First-principles data

With DFT (r2SCAN), we obtain for the (20-23) surface of YScB4 [P6/mmm] a γ_surf of 2.26 J/m^2.

Calculations on NiCuAl [P4mm] with DFT (r2SCAN) yield a magnetic moment per atom of 0.00 μB/atom.

Calculations on the (001) surface of CuGa3As2Se2 [P-4m2] with r²SCAN+rVV10 (remark: may be polar) yield a γ_surf of 1.20 J/m^2.

With AMSET without the carriers' screening of phonons (r²SCAN's bands fitted to HSE06's, with spin-orbit coupling), we obtain for AlSe [P63/mmc] a polar optical phonon (POP) fraction of intrinsic hole scattering at 300 K of 71 %, an AMSET p-type PF_best/PF_worst at 300 K and the optimal doping for the best axis of 7.2, a peak thermoelectric power factor (PF) for holes along the most favorable axis calculated with AMSET at 300 K of 13.4 μW/(cm K²), an electrical conductivity σ computed with AMSET for 10¹⁹ cm⁻³ hole doping at 300 K of 57 S/cm and a hole mobility at p = 10¹⁹ cm⁻³ and 300 K (AMSET) of 35 cm² V⁻¹ s⁻¹.